Computed values

## Sr3ZrTiRuO9 [Amm2]
PBEsol results
mean density of states in a window of roughly ±0.4 eV centred on EF: 0.224 states/eV per atom
electron spin polarization in an energy window around EF: -11.93 %
largest local magnetic moment (spin contribution): 0.917 Bohr magnetons

## AgCrF5 [Immm], ferromagnetic (001) planes stacked antiferromagnetically
PBEsol results
remark: doubtful: the average over energy may be far from the value at the Fermi level itself, and can even change the other way
mean density of states in a window of roughly ±0.4 eV centred on EF: 0.609 states/eV per atom

## InAl5NSb5 [P3m1]
AM05 results
mean density of states in a window of roughly ±0.4 eV centred on EF: 0.126 states/eV per atom

## NbMoRu2Co2 [Cm], biaxial ε∥ = -1.5%, (001) plane
OFR2 results
mean density of states in a window of roughly ±0.4 eV centred on EF: 1.052 states/eV per atom

## PbSi7C3Ge5 [R3m]
r2SCAN+SOC results
mean density of states in a window of roughly ±0.4 eV centred on EF: 0.087 states/eV per atom

## Rh3CoCu6Al2 [Cm]
r2SCAN+rVV10 results
mean density of states in a window of roughly ±0.4 eV centred on EF: 0.434 states/eV per atom
electron spin polarization in an energy window around EF: -18.48 %
largest local magnetic moment (spin contribution): 2.155 Bohr magnetons

## Cr6Al2GaB6 [C2/m], +1% biaxial strain in the (100) plane
OFR2 results
mean density of states in a window of roughly ±0.4 eV centred on EF: 0.634 states/eV per atom

## Ga6AlN6Sb [R3m]
r2SCAN results
mean density of states in a window of roughly ±0.4 eV centred on EF: 0.086 states/eV per atom